According to r2SCAN meta-GGA, VNbC2 (vanadium niobium carbide) (P-6m2) (at p = 15 GPa) (remark: doubtful: the cells may be in different spin or electronic states, so their differences needn't come from the stated change) has a total magnetic moment per atom of 0.22 Bohr magnetons per atom.
At the PBE+U level, AgNiAlF6 (silver nickel aluminum fluoride) (P321) shows a total magnetic moment per atom of 0.22 Bohr magnetons per atom.
At the DFT (PBEsol) level, Li2Cr3TeO8 (R-3m) (+0.75% (10-10) biaxial strain) shows a total magnetic moment per atom of 0.57 Bohr magnetons per atom.
According to PBE+D3(BJ), W2MoReSe8 (tungsten molybdenum rhenium selenide) (P3m1) (at p = 4 GPa) has a total magnetic moment per atom of 0.00 Bohr magnetons per atom.